Simulation summary

With RPBE at r²SCAN's lattice, we obtain for a substitutional zirconium impurity at the scandium site adjacent to an interstitial hydrogen atom in cubic scandium sesquioxide (Ia-3) (defect charge 0, C1 point symmetry) a H–Zr bond length at the defect (80-site supercell, single k-point) of 2.019 angstrom.
Calculations on a 6-atom Fe cluster on bare GaN(10-10) (lowest form found, unreacted with the surface) with r²SCAN+rVV10 (remark: this method missed its lab check; the intact adatom is only metastable; a larger cell may hold a lower, longer shape; the flat form isn't level) yield a binding energy per atom relative to isolated adatoms (positive = bound) of 0.70 eV and an E_(N−1) + E1 − EN (adsorbed clusters and isolated adatom) of 0.67 eV.
Calculations on a vertical stack of monolayer PtSe2 (top) and polar monolayer CuBiP2Se6 (bottom) (commensurate √3×√3/1×1 stack, 30° relative rotation, matching strain applied to the polar layer, its dipole moment directed towards PtSe2, which faces its copper side) with r²SCAN+rVV10 (remark: not checked against measurements) yield a valence band maximum relative to the vacuum above (at 0.47 of the way from Γ to M in the supercell's folded zone) of -5.706 eV, a wavefunction weight on layer 1 from the bottom at the valence band edge Ev of 74 %, a wavefunction weight on layer 2 from the bottom at the valence band edge Ev of 26 %, a conduction band minimum relative to the vacuum above (at 0.71 of the way from Γ to K in the supercell's folded zone) of -4.398 eV, a contribution of layer 1 from the bottom to the conduction band minimum of 8 % and a contribution of layer 2 from the bottom to the conduction band minimum of 92 %.
Calculations on a substitutional calcium impurity at the aluminum site adjacent to the aluminum vacancy in sapphire (aluminum(III) oxide) (lowest-energy configuration for each charge state) with DD-r²SCAN (remark: not checked against measurements) yield a minimum eigenvalue of the elastic dipole tensor P(q = -2), electron chemical potential at the VBM (positive for a defect that expands the host) of 19.7 eV, a median eigenvalue of Pij for q = -2 and EF = Ev (positive = lattice expansion) of 25.4 eV and an elastic dipole tensor, max. principal value (q = -2, EF at VBM, > 0 for expansion) of 38.7 eV.